Calculated properties

amorphous HfO$_{2}$ film surface with an areal OH density of 6.7/nm², reaction [C4H9S]* + ZrCp(NMe2)3 → NMe2* + [C4H9S]Zr(C5H5)(NMe2)2 (ZrCp(NMe2)3 = (cyclopentadienyl)tris(dimethylamido)zirconium) at a full inhibitor layer of butanethiol (bound by BuSH + OH* → C4H9S* + H2O; 3.3 per nm²), less one molecule per cell,, slab cell with a surface area of 1.19 nm² by rev-vdW-DF2//r2SCAN+rVV10 (remark: not checked against measurements; in the adsorbed product the ligand only bridges to the surface; one patch of a glass that a learned potential made) → reaction energy from the separated reactants to the adsorbed products -0.22 eV